hexagonal boron nitride, pair made of a Si substitutional on B and a Be substitutional on B (Si_B–Be_B), at the measured lattice, charge -1, spin 1/2, about C1 symmetry, nucleus: N with 3 B at 1.44 to 1.45 Å, 3.17 Å from the atom with the most spin | r2SCAN on HSE06 geometries (remark: this charge is never the stable one) | quadrupolar coupling constant CQ for nitrogen-14: -0.16 MHz | net spin within the atom's Voronoi cell: 0.065 electrons
aluminium nitride, Ag substitutional on Al (Ag_Al), charge -1, spin 1/2, about C3v symmetry, nucleus: N with 3 Al at 1.86 to 1.87 Å and 1 Ag at 2.14 Å, with the most spin | r2SCAN on HSE06 geometries | quadrupolar coupling constant CQ for nitrogen-14: 3.23 MHz | net spin within the atom's Voronoi cell: 0.347 electrons
beta-trisilicon tetranitride (space group P6_3/m), interstitial Rh atom (Rh_i), charge +2, spin 1/2, about Ci symmetry, nucleus: N with 3 Si at 1.78 to 1.80 Å and 1 Rh at 2.29 Å, 2.29 Å from the atom with the most spin, mean of 2 alike, the lower in isotropic coupling's size of 2 such | DD-PBE0 on HSE06 geometries (remark: the sign means little, as η is near 1) | quadrupolar coupling constant CQ for nitrogen-14: -0.68 MHz
gallium mononitride, pair made of a Li substitutional on Ga and an Al substitutional on Ga (Li_Ga–Al_Ga), charge 0, spin 1, about C1 symmetry, nucleus: N with 3 Ga at 1.95 Å and 1 Li at 2.32 Å, with the most spin, mean of 2 alike | r2SCAN on HSE06 geometries | quadrupolar coupling constant CQ for nitrogen-14: 3.29 MHz | net spin within the atom's Voronoi cell: 0.660 electrons